Simulation summary

Mn₄Nb₂O₉ (Cc) | r2SCAN+U shifted to the HSE06 gap | direct absorption edge (α = 1 μm⁻¹): 3.47 eV | calculated offset of the absorption onset above the band gap: 0.06 eV | direct absorption edge (α = 10 μm⁻¹): 3.70 eV | α_direct at λ = 589 nm: 0.00 per μm | ideal solar cell efficiency for a 0.5 μm thick absorber with direct absorption only: 1.4 %
NaLiGa2Cl8 (I-4m2) | r2SCAN+rVV10 shifted to the HSE06 gap | direct absorption edge (α = 1 μm⁻¹): 5.77 eV | calculated offset of the absorption onset above the band gap: 0.09 eV | direct absorption edge (α = 10 μm⁻¹): 6.33 eV | α_direct at λ = 589 nm: 0.00 per μm | ideal solar cell efficiency for a 0.5 μm thick absorber with direct absorption only: 0.0 %
NaCuF4 (P21/c) | r2SCAN shifted to the HSE06 gap | direct absorption edge (α = 1 μm⁻¹): 3.81 eV | calculated offset of the absorption onset above the band gap: 0.10 eV | direct absorption edge (α = 10 μm⁻¹): 3.88 eV | α_direct at λ = 589 nm: 0.00 per μm | ideal solar cell efficiency for a 0.5 μm thick absorber with direct absorption only: 0.2 %
SrV₂O₆ (C2/c) | r2SCAN shifted to the HSE06 gap | direct absorption edge (α = 1 μm⁻¹): 4.85 eV | calculated offset of the absorption onset above the band gap: 0.06 eV | direct absorption edge (α = 10 μm⁻¹): 4.98 eV | α_direct at λ = 589 nm: 0.00 per μm | ideal solar cell efficiency for a 0.5 μm thick absorber with direct absorption only: 0.0 %
Rb2SrPbCl6 (P21/c) | r2SCAN shifted to the HSE06 gap + SOC | direct absorption edge (α = 1 μm⁻¹): 4.56 eV | calculated offset of the absorption onset above the band gap: 0.05 eV | direct absorption edge (α = 10 μm⁻¹): 4.61 eV | α_direct at λ = 589 nm: 0.00 per μm | ideal solar cell efficiency for a 0.5 μm thick absorber with direct absorption only: 0.0 %
FrAuSiS₃ (C2/m) | r2SCAN+rVV10 shifted to the HSE06 gap | direct absorption edge (α = 1 μm⁻¹): 3.67 eV | calculated offset of the absorption onset above the band gap: 0.74 eV | direct absorption edge (α = 10 μm⁻¹): 4.13 eV | α_direct at λ = 589 nm: 0.00 per μm | ideal solar cell efficiency for a 0.5 μm thick absorber with direct absorption only: 0.8 %
Rb2BiSbO4 (C2) | r2SCAN shifted to the HSE06 gap | direct absorption edge (α = 1 μm⁻¹): 3.24 eV | calculated offset of the absorption onset above the band gap: 0.23 eV | direct absorption edge (α = 10 μm⁻¹): 4.31 eV | α_direct at λ = 589 nm: 0.00 per μm | ideal solar cell efficiency for a 0.5 μm thick absorber with direct absorption only: 2.7 %
Ba3GaO4F (I4/mcm) | r2SCAN shifted to the HSE06 gap | direct absorption edge (α = 1 μm⁻¹): 5.87 eV | calculated offset of the absorption onset above the band gap: 0.20 eV | direct absorption edge (α = 10 μm⁻¹): 6.27 eV | α_direct at λ = 589 nm: 0.00 per μm | ideal solar cell efficiency for a 0.5 μm thick absorber with direct absorption only: 0.0 %